Simulation summary

amorphous InGaZnO4, reaction In-O + H2O → In-OH + H-O of one molecule with one In-O bond, at one 2.27 Å bond picked as typical, with the attacked In bonded to 6 O, and the leaving O to 2 Ga, 1 Zn and 1 In at angles of 95°, 96° and 96° to the bond, with the molecule beside it, before it reacts | r2SCAN+rVV10 (remark: a learned potential made the glass; other bonds change too) | net charge on the attacked In by Bader partitioning 1.94 e | Bader effective charge of the departing O atom -1.30 e | Bader charge on the O atom of the molecule -1.32 e | partial charge (Bader) on the transferred H 0.61 e